An O atom (bonded to 2 In and 1 Ga at 1.84 to 2.12 Å) in a-InGaZnO4 model prepared by cooling at 3 K/ps (defect-free quenched configuration #4) was studied in r2SCAN (remark: such values missed their lab check; a learned potential made the glass), where its ¹⁷O quadrupole coupling constant (C_Q) equals 5.12 MHz and its quadrupole asymmetry parameter η equals 0.48.